{"compound": "Al(C2H5)2(acac) adsorbed on Al-terminated θ-CuAl2(001)", "system": "acac: acetylacetonate", "method": "rev-vdW-DF2", "shortest bond from adsorbate O to surface Al [Å]": 1.88, "shortest bond from adsorbate C to surface Al [Å]": 2.14, "longest Al-C bond length within the adsorbate [Å]": 1.99, "longest C-C bond length within the adsorbate [Å]": 1.54, "longest Al-O bond length within the adsorbate [Å]": 1.92, "longest C-O bond length within the adsorbate [Å]": 1.50}
{"compound": "MeOH adsorbed on bare Al(111)", "system": "coverage 0.91 per nm², intact", "method": "rev-vdW-DF2", "shortest bond from adsorbate O to surface Al [Å]": 2.08}
{"compound": "O_ad on the Al/Co-terminated (110) facet of CoAl", "method": "rev-vdW-DF2", "shortest bond from adsorbate O to surface Al [Å]": 1.82, "shortest bond from adsorbate O to surface Co [Å]": 1.94}
{"compound": "acetylacetone (enol) adsorbed on bare α-Al2O3(0001)", "system": "coverage 0.73 per nm², intact", "method": "r2SCAN+rVV10", "remark": "at best metastable, as a reacted form is lower in r2SCAN+rVV10", "shortest bond from adsorbate O to surface Al [Å]": 1.92, "largest change in O-H bond length on adsorption [Å]": -0.040, "largest change in C-O bond length on adsorption [Å]": 0.035, "largest change in C-C bond length on adsorption [Å]": -0.021}
{"compound": "EtOH adsorbed on bare NiAl(110)", "system": "coverage 1.08 per nm², intact", "method": "vdW-DF2", "shortest bond from adsorbate O to surface Al [Å]": 2.07}
{"compound": "OH adsorbed on Al-terminated RuAl(100)", "method": "rev-vdW-DF2", "shortest bond from adsorbate O to surface Al [Å]": 1.98, "O-H bond length within the adsorbate [Å]": 0.98}
{"compound": "OH* on Al-terminated Al₃Ta(110)", "method": "rev-vdW-DF2", "shortest bond from adsorbate O to surface Al [Å]": 1.92, "O-H bond length within the adsorbate [Å]": 0.98}
{"compound": "OSiO/Al₃Sc(111) with mixed Al/Sc termination", "method": "rev-vdW-DF2", "shortest bond from adsorbate O to surface Al [Å]": 2.00, "shortest bond from adsorbate O to surface Sc [Å]": 2.17, "shortest bond from adsorbate Si to surface Al [Å]": 2.74, "O-Si bond length within the adsorbate [Å]": 1.81}